Relaxed structures from a DFT study of Ruddlesden-Popper Sr4Ti3O10 with 1 Pb for Sr in 2 formula units; stress-free

They can include metastable forms, forms that only their symmetry keeps from distorting, and reference structures, such as a clean host or a free molecule. Many lattices were held, and may come from another functional. Learned potentials proposed many of the starting structures, and made any amorphous part.

A crystal, started in the Ruddlesden–Popper n = 3 structure (20 O, 1 Pb, 7 Sr and 6 Ti atoms), relaxed in PBEsol with the lattice free:
34
Lattice="3.8967 3.8848 0.0167 3.8975 -3.8856 0.0144 -2.0044 -1.9467 -14.0589" pbc="T T T"
O 3.847 -2.074 -14.031
Ti 1.859 -1.942 -14.03
O -0.052 -1.806 -14.036
O 2.033 0.003 -13.947
Sr 3.83 -3.884 -12.109
O 1.885 -2.018 -12.088
O 5.776 -1.867 -12.071
Sr 3.838 -0.002 -12.103
O 1.843 -0.002 -10.198
O 1.908 -3.883 -10.079
O -0.072 -1.974 -10.146
Ti 1.893 -1.944 -10.099
O 3.82 -1.91 -10.133
Ti 5.79 -1.939 -10.118
Sr 3.854 -3.883 -8.349
Sr 3.826 0 -8.343
O 5.748 -1.997 -8.177
O 1.864 -1.894 -8.151
O 3.948 -3.728 -5.856
O 3.972 -0.14 -5.854
Sr 1.924 -1.94 -5.671
Pb 5.67 -1.942 -5.744
Ti 3.841 -3.893 -3.903
O 1.97 -0.055 -3.862
Ti 3.843 0.008 -3.891
O 3.906 1.95 -3.937
O 3.953 -1.937 -3.757
O 5.869 0.069 -3.826
Sr 1.914 -1.941 -1.911
Sr 5.805 -1.942 -1.912
O 0.025 -0.082 -1.936
O 3.906 0.095 -1.921
O 3.772 -1.937 -0.057
Ti 7.763 -0.004 0.024

A crystal, started in the Ruddlesden–Popper n = 3 structure (20 O, 1 Pb, 7 Sr and 6 Ti atoms), relaxed in r2SCAN+rVV10 with the lattice free:
34
Lattice="3.901 3.8916 0.017 3.9013 -3.8918 0.0163 -2.0106 -1.9471 -14.0928" pbc="T T T"
O 3.844 -2.005 -14.054
O -0.059 -1.879 -14.078
Ti 1.866 -1.94 -14.063
O 1.957 0.004 -14.007
Sr 3.826 -3.889 -12.139
O 1.873 -1.99 -12.118
O 5.786 -1.896 -12.1
Sr 3.83 0.003 -12.135
O -0.08 -1.955 -10.167
O 3.817 -1.93 -10.169
O 1.857 0.001 -10.202
O 1.883 -3.886 -10.133
Ti 1.882 -1.945 -10.13
Ti 5.782 -1.941 -10.143
Sr 3.837 -3.888 -8.362
Sr 3.824 0.002 -8.359
O 5.739 -1.971 -8.2
O 1.869 -1.917 -8.175
O 3.968 -3.742 -5.862
O 3.977 -0.139 -5.861
Pb 5.677 -1.941 -5.758
Sr 1.924 -1.94 -5.685
Ti 3.851 -3.895 -3.904
O 1.978 -0.042 -3.86
Ti 3.853 0.012 -3.894
O 3.925 1.952 -3.924
O 3.95 -1.941 -3.779
O 5.88 0.053 -3.841
Sr 1.929 -1.941 -1.91
Sr 5.824 -1.941 -1.91
O 0.014 -0.06 -1.939
O 3.917 0.069 -1.923
O 3.841 -1.942 -0.029
Ti 7.779 0.001 0.029

A crystal, started in the Ruddlesden–Popper n = 3 structure (20 O, 1 Pb, 7 Sr and 6 Ti atoms), relaxed in LDA with the lattice free:
34
Lattice="3.8566 3.8484 0.0168 3.8579 -3.8497 0.014 -1.9838 -1.9293 -13.9333" pbc="T T T"
O 3.799 -2.084 -13.908
Ti 1.858 -1.923 -13.907
O -0.06 -1.765 -13.907
O 2.03 0 -13.815
Sr 3.801 -3.848 -11.998
O 1.864 -2.007 -11.976
O 5.71 -1.846 -11.962
Sr 3.807 0 -11.991
O -0.07 -1.962 -10.058
O 1.82 -0.003 -10.11
O 1.896 -3.849 -9.983
Ti 1.873 -1.927 -10.01
O 3.784 -1.888 -10.039
Ti 5.731 -1.921 -10.03
Sr 3.815 -3.848 -8.273
Sr 3.787 -0.001 -8.268
O 5.691 -1.985 -8.097
O 1.842 -1.875 -8.071
O 3.901 -3.691 -5.81
O 3.925 -0.142 -5.807
Pb 5.628 -1.925 -5.703
Sr 1.908 -1.922 -5.621
Ti 3.813 -3.855 -3.87
Ti 3.814 0.008 -3.859
O 3.855 1.931 -3.905
O 1.94 -0.059 -3.827
O 5.798 0.071 -3.79
O 3.907 -1.92 -3.717
Sr 1.9 -1.922 -1.901
Sr 5.756 -1.923 -1.901
O 0.018 -0.088 -1.92
O 3.856 0.099 -1.903
O 3.698 -1.921 -0.06
Ti 7.7 0 0.023
